Simulation summary

Within r²SCAN + Landauer transport, the Cu(001)–Ir(001) junction of two fcc metals (listed from the bottom up, coherent, strained by up to 3.8%, close-packed rows parallel) (remark: this method missed its lab check; an idealized interface) is found to have a RA product of 0.635 fΩ m², a mean electron reflectivity seen from the lower Cu of 30.6 %, a 1 − T̄ for electrons incident from the upper Ir (T̄ = mean transmission probability) of 65.5 % and an area-normalized Landauer conductance of 0.7570 ×10¹⁵ S/m².

the Σ17 (334)[1-10] symmetric tilt grain boundary in CsCl-type IrAl was studied in r²SCAN + Landauer transport (remark: this method missed its lab check on pure metals' clean boundaries; may not be converged), where its RA product equals 9.46 fΩ m², its 1 − T̄ (T̄ = mean electron transmission probability) equals 74.6 % and its area-normalized Landauer conductance equals 0.07881 ×10¹⁵ S/m².